Simulation summary

Compound & Symmetry & System & Method & Remark & Result \\
\hline
α-Al$_{2}$O$_{3}$ & R$\bar{3}$c, No. 167 & O vacancy complexed with La on the Al site, net spin 0 μB at charge +2 and 1 μB at charge +1, in a metastable form at charge +1 & r²SCAN & - & mass-weighted atomic displacement between the relaxed +2 and +1 charge states 1.92 amu^½ Å; maximum displacement of any atom between the q = +2 and q = +1 geometries 0.20 Å \\
interstitial oxygen near the interface between amorphous HfO$_{2}$ and the underlying amorphous InGa$_{3}$Zn$_{2}$O$_{8}$ & - & 1.1 Å into the amorphous InGa3Zn2O8 from interface 1, bonded to 1 Hf + 1 O at charge +2, bonded to 1 Ga + 1 Hf + 1 In at charge -2 & HSE06 & one site in one model; includes a wider rearrangement of the stack; not converged with the cell's size; this method missed its lab check; includes rebonding & ΔQ between the relaxed geometries of charge states 0 and -2 35.9 amu^½ Å \\
beta-SiC & - & W on the Si site, net spin 0 μB at charge +2 and 1 μB at charge +1 & DD-r2SCAN & - & mass-weighted atomic displacement between the relaxed +2 and +1 charge states 0.59 amu^½ Å; maximum displacement of any atom between the q = +2 and q = +1 geometries 0.05 Å \\
alpha-quartz SiO2 & P3221 & F on O's site next to Sn on Si's site, net spin 1 μB at charge 0 and 0 μB at charge -1, in a metastable form at charge 0 & DD-r2SCAN & it has rearranged away from the named sites & mass-weighted atomic displacement between the relaxed 0 and -1 charge states 6.21 amu^½ Å; maximum displacement of any atom between the q = 0 and q = -1 geometries 0.69 Å \\
monoclinic HfO$_{2}$ & - & O vacancy complexed with W on the Hf site, on the O site with 4 Hf neighbours at a mean 2.20 Å, net spin 1 μB at charge +1 and 2 μB at charge 0 & HSE06 & - & mass-weighted atomic displacement between the relaxed +1 and 0 charge states 1.96 amu^½ Å; maximum displacement of any atom between the q = +1 and q = 0 geometries 0.09 Å \\
Si & - & N interstitial defect complexed with substitutional Ge, net spin 0 μB at charge +1 and 1 μB at charge 0 & DD-r2SCAN & - & mass-weighted atomic displacement between the relaxed +1 and 0 charge states 2.15 amu^½ Å; maximum displacement of any atom between the q = +1 and q = 0 geometries 0.38 Å \\
beta-Si$_{3}$N$_{4}$ & P6$_{3}$/m, No. 176 & O interstitial defect complexed with O on the N site, on the N site with 3 Si neighbours at a mean 1.73 Å, net spin 1 μB at charge 0 and 0 μB at charge -1 & DD-r2SCAN & - & mass-weighted atomic displacement between the relaxed 0 and -1 charge states 3.27 amu^½ Å; maximum displacement of any atom between the q = 0 and q = -1 geometries 0.41 Å \\
AlN & - & N vacancy complexed with Zn on the Al site, net spin 1 μB at charge -1 and 0 μB at charge -2 & DD-r2SCAN & - & mass-weighted atomic displacement between the relaxed -1 and -2 charge states 1.73 amu^½ Å; maximum displacement of any atom between the q = -1 and q = -2 geometries 0.14 Å \\
tetragonal HfSiO$_{4}$ & I4$_{1}$/amd, No. 141 & Ge on the Hf site, net spin 1 μB at charge -1 and 0 μB at charge -2 & DD-r2SCAN & one charge is never the lowest (negative U) & mass-weighted atomic displacement between the relaxed -1 and -2 charge states 3.78 amu^½ Å; maximum displacement of any atom between the q = -1 and q = -2 geometries 0.32 Å \\
ordered Hf$_{0.5}$Zr$_{0.5}$O$_{2}$ & Pc, No. 7 & Ag on the Hf site, net spin 0 μB at charge -1 and 1 μB at charge -2 & DD-r2SCAN & - & mass-weighted atomic displacement between the relaxed -1 and -2 charge states 1.98 amu^½ Å; maximum displacement of any atom between the q = -1 and q = -2 geometries 0.15 Å \\
ZnTe & - & Zn vacancy, net spin 0 μB at charge 0 and 1 μB at charge -1 & HSE06 & the spin is unsure & mass-weighted atomic displacement between the relaxed 0 and -1 charge states 13.89 amu^½ Å; maximum displacement of any atom between the q = 0 and q = -1 geometries 0.69 Å \\
Ge & - & O interstitial defect complexed with substitutional Bi, net spin 1 μB at charge 0 and 0 μB at charge -1 & HISS & one charge is never the lowest (negative U); the pair isn't bound at some charges & mass-weighted atomic displacement between the relaxed 0 and -1 charge states 4.87 amu^½ Å; maximum displacement of any atom between the q = 0 and q = -1 geometries 0.46 Å \\
monoclinic InGaZnO$_{4}$ & P2/m, No. 10 & In vacancy complexed with Mg on the Zn site, with its cations ordered, on the In site with 6 O neighbours at a mean 2.19 Å, net spin 1 μB at charge 0 and 2 μB at charge -1, in a metastable form at charge 0 & HSE06 & the same atoms are lower as another defect; may be a broken-symmetry spin state; the pair isn't bound at some charges; depends on the cell's size & mass-weighted atomic displacement between the relaxed 0 and -1 charge states 2.37 amu^½ Å; maximum displacement of any atom between the q = 0 and q = -1 geometries 0.17 Å \\
monoclinic ZrO$_{2}$ & - & Cd on the Zr site, net spin 0 μB at charge 0 and 1 μB at charge -1 & r²SCAN & one charge is never the lowest (negative U) & mass-weighted atomic displacement between the relaxed 0 and -1 charge states 4.36 amu^½ Å; maximum displacement of any atom between the q = 0 and q = -1 geometries 0.77 Å \\
H interstitial near the interface of SiO$_{2}$ on both c-plane faces of 4H-SiC (model no. 3) & - & 1.7 Å into the 4H-SiC from interface 1, the Si face, (0001), of 4H-SiC against SiO2, bonded to 1 C at charge +1, bonded to 3 Si at charge -1 & HSE06 & one site in one model; this method missed its lab check; includes rebonding & ΔQ between the relaxed geometries of charge states +1 and -1 5.1 amu^½ Å \\
cubic BAs & F-43m & Sb on B's site, net spin 0 μB at charge +2 and 1 μB at charge +1 & HSE06 & - & mass-weighted atomic displacement between the relaxed +2 and +1 charge states 0.78 amu^½ Å; maximum displacement of any atom between the q = +2 and q = +1 geometries 0.04 Å \\
Zn_Al point defect close to the interface of amorphous Al$_{2}$O$_{3}$ on amorphous In$_{3}$GaZn$_{2}$O$_{8}$ & - & 1.3 Å into the amorphous Al2O3 from interface 1, at a site bonded to 4 O & HSE06 & one site in one model; a metastable level; includes a wider rearrangement of the stack; involves a charge at which the stack's own anions bond to each other; this method missed its lab check; includes rebonding & ΔQ between the relaxed geometries of charge states +1 and 0 12.7 amu^½ Å \\
c-In$_{2}$O$_{3}$ & - & In vacancy complexed with Zn on the In site, on the In site with 6 O neighbours at a mean 2.18 Å and the In site with 6 O neighbours at a mean 2.19 Å, net spin 2 μB at charge 0 and 1 μB at charge -1 & r²SCAN & - & mass-weighted atomic displacement between the relaxed 0 and -1 charge states 4.42 amu^½ Å; maximum displacement of any atom between the q = 0 and q = -1 geometries 0.69 Å \\
MgO & - & C on the O site, net spin 1 μB at charge +3 and 2 μB at charge +2, in a metastable form at charge +2 & DD-r2SCAN & it has rearranged away from the named sites; one charge is never the lowest (negative U) & mass-weighted atomic displacement between the relaxed +3 and +2 charge states 3.04 amu^½ Å; maximum displacement of any atom between the q = +3 and q = +2 geometries 0.43 Å \\
tetragonal SrTiO3 & I4/mcm & Cu on Ti's site, net spin 1 μB at charge +2 and 0 μB at charge +1 & r²SCAN & depends on the cell's size; may include a distortion of the host itself & mass-weighted atomic displacement between the relaxed +2 and +1 charge states 2.49 amu^½ Å; maximum displacement of any atom between the q = +2 and q = +1 geometries 0.12 Å \\
rutile GeO$_{2}$ & P4$_{2}$/mnm, No. 136 & Ni on the Ge site, net spin 1 μB at charge -1 and 2 μB at charge -2 & HISS & - & mass-weighted atomic displacement between the relaxed -1 and -2 charge states 1.25 amu^½ Å; maximum displacement of any atom between the q = -1 and q = -2 geometries 0.12 Å \\
diamond (C) & - & H interstitial defect complexed with substitutional Ge, net spin 1 μB at charge 0 and 0 μB at charge -1, in a metastable form at charge 0 & HSE06 & the pair isn't bound at some charges & mass-weighted atomic displacement between the relaxed 0 and -1 charge states 0.45 amu^½ Å; maximum displacement of any atom between the q = 0 and q = -1 geometries 0.05 Å \\
interstitial oxygen near the interface between amorphous HfO$_{2}$ and the underlying amorphous InGaZn$_{4}$O$_{7}$ & - & 0.1 Å into the amorphous InGaZn4O7 from interface 2, bonded to 2 O at charge +2, bonded to 1 Ga + 1 Hf + 1 Zn at charge -2 & HSE06 & one site in one model; the glass itself may hold the carrier; this method missed its lab check; includes rebonding & ΔQ between the relaxed geometries of charge states +2 and +1 10.3 amu^½ Å \\
β-Ga2O3 & C2/m & Bi on Ga's site, on the Ga site with 6 O neighbours at a mean 2.00 Å, net spin 0 μB at charge +2 and 1 μB at charge +1 & HSE06 & - & mass-weighted atomic displacement between the relaxed +2 and +1 charge states 2.10 amu^½ Å; maximum displacement of any atom between the q = +2 and q = +1 geometries 0.16 Å \\